r2SCAN meta-GGA predicts that cleavage through a sheet of Nb on Co sites in the (111) plane of CoSi2 in Fm-3m (fluorite-type structure, 2.05 Nb per nm² or 1 per 4 primitive cells of the plane, neutral cell, cut between atomic planes 1.53 Å apart, with Si outermost on both sides) has an energy per unit area to pull the two halves far apart without relaxation of 3.313 J m-2. r2SCAN meta-GGA predicts that cleavage on the (001) plane of NbP in I41md (NbAs-type structure, cut between atomic planes 1.91 Å apart, with Nb outermost on one side and P on the other) (remark: r2SCAN probably overstates the clean faces' magnetism) has an energy per unit area to pull the two half-crystals rigidly apart by 1.4 Å of 3.535 J m-2, an energy per unit area to pull the two half-crystals rigidly apart by 1.9 Å of 4.164 J m-2, an energy per unit area to pull the two half-crystals rigidly apart by 2.6 Å of 4.544 J m-2, an energy per unit area to pull the two half-crystals rigidly apart by 3.6 Å of 4.711 J m-2 and an energy per unit area to pull the two halves far apart without relaxation of 4.810 J m-2.